DFT results

a Si dangling bond (backed by two Si and one O) near the interface of Al2O3 on Si(001), 0.6 Å into the Si from interface 1, the upper (001) face of Si against Al2O3, total charge 0, reaction: Si-H + H2O → Si-OH + H2
functional: HISS + transition-state theory with a kT/h prefactor
remark: one path at one site in one model; not checked against measurements
log10 of the ZPE-corrected forward rate constant in s⁻¹ at 125 °C: -4.1
log10 of the ZPE-corrected forward rate constant in s⁻¹ at 400 °C: 3.1
log10(k_reverse [s⁻¹]) at 125 °C, incl. ZPE: -4.7
log10(k_reverse [s⁻¹]) at 400 °C, incl. ZPE: 2.7